Calculated properties

a mean-field microkinetic model on RPBE//rev-vdW-DF2 (worse than guessing on published processes) run on thermal (plasma-free) ALD of Ru on Ru(10-11), Ru(tmm)(CO)3 + HCOOH chemistry, doses: 10 Pa for 2 s then 100 Pa for 10 s, with 5 s purges, tmm: trimethylenemethane (remark: this model missed its lab check; the model has no sink for the precursor's carbon, so any that stays limits growth; self-limited growth) finished: net growth per cycle (GPC) of Ru at 400 °C = 1.2 atoms/nm²